formula  symmetry  case  theory  remark  result
alpha-Al2O3  R-3c, no. 167  substitutional Mg impurity at the Al site (Mg_Al), spin state with total moment 2 μB for defect charge +1 and 1 μB for defect charge 0  HSE  -  transition level above valence band (+1/0) 0.29 eV; transition level below conduction band (+1/0) 7.82 eV
Al7GaN8  Cm, no. 8  substitutional Pb impurity at the Ga site (Pb_Ga), atomically ordered alloy  G0W0@r2SCAN + r2SCAN relaxation energies  spin-orbit coupling matters here, and is left out; the host's gap may be too narrow; not converged with the cell's size; not checked against measurements  transition level above valence band (+1/0) 3.70 eV; transition level above valence band (0/-1) 3.94 eV
CdTe  -  vacancy–vacancy complex (V_Cd–V_Cd), energetically preferred configuration in each charge state  r²SCAN  the pair may not be bound; not checked against measurements  transition level above valence band (-2/-3) 0.95 eV; pressure coefficient of the transition level's height above the valence band (-2/-3) -79 meV/GPa; pressure coefficient of the transition level's depth below the conduction band (-2/-3) 159 meV/GPa
baddeleyite-type HfO2  -  H–W complex (H_i–W_Hf), net magnetization 2 μB (q = -1), 1 μB (q = -2), metastable geometry for q = -1  HSE  -  transition level above valence band (-1/-2) 4.96 eV; transition level below conduction band (-1/-2) 0.76 eV
InAl3P4  P-43m  interstitial O, an ordered alloy  DD-RSH-CAM  a lower state may be missing; a charge may not be stable; this method missed its lab check  transition level above valence band (0/-2) 1.76 eV; transition level below conduction band (0/-2) 0.79 eV
4H-SiC  P63mc  Ge on Si's site next to O on C's site, in its lowest form at each charge  DD-r2SCAN  its two charges lie on unlike sites or axes; not checked against measurements  transition level above valence band (+1/0) 2.36 eV; pressure coefficient of the transition level's height above the valence band (+1/0) 9 meV/GPa; pressure coefficient of the transition level's depth below the conduction band (+1/0) -7 meV/GPa
zircon-type O4SiZr  -  Y–La complex (Y_Zr–La_Zr), energetically preferred configuration in each charge state  HSEsol  not checked against measurements  transition level above valence band (0/-1) 0.42 eV; pressure coefficient of the transition level's height above the valence band (0/-1) -2 meV/GPa; pressure coefficient of the transition level's depth below the conduction band (0/-1) 28 meV/GPa
an adatom of Zr on free-standing monolayer 2H-MoTe2  -  -  r2SCAN+rVV10 with spin–orbit coupling  the same atoms are lower as another defect; such values missed their lab check  transition level above valence band (0/-1) 1.10 eV; transition level below conduction band (0/-1) -0.06 eV; transition level relative to the vacuum level (0/-1) -3.85 eV